First-principles data

At the DFT (r2SCAN) level, orthorhombic BaSrAuGeSi₂ (space group Fmmm, #69) shows an interband ε2 (0.5 eV) of 8.1, an interband ε2 (0.75 eV) of 10, an interband ε2 (1 eV) of 25, an interband ε2 (1.25 eV) of 16, an interband ε2 (1.5 eV) of 15 and an interband ε2 (2 eV) of 18. According to DFT (r2SCAN), monoclinic La₂NiAu₂ (space group C2/m, #12) has an interband ε2 (3 eV) of 9.2 and an interband ε2 (5 eV) of 5.4.